crystal, system, theory, remark, ⁹³Nb quadrupolar coupling constant (C_Q) [MHz]
baddeleyite-type HfO2, "Nb_Hf-C_O pair, charge +2, spin 1/2, on the O site with 3 Hf at a mean 2.08 Å, about C1 symmetry, nucleus: Nb with 6 O at 1.99 to 2.19 Å and 1 C at 2.02 Å, part of the defect, 2.02 Å from the atom with the most spin", PBEsol on HSE06 geometries, not checked against measurements, 122